{"formula": "δ-HfN", "case": "compare: structure", "xc": "RPBE against the same structure", "energy in RPBE above the lower structure in its try's report [meV per atom]": 24}
{"formula": "HfIrSn", "sg": "P-62m", "case": "compare: structure", "xc": "RPBE against the same structure", "energy in RPBE above the lower structure in its try's report [meV per atom]": 30}
{"formula": "CrVO4-type AlO4P", "case": "compare: structure", "xc": "RPBE against the same structure", "energy in RPBE above the lower structure in its try's report [meV per atom]": 144}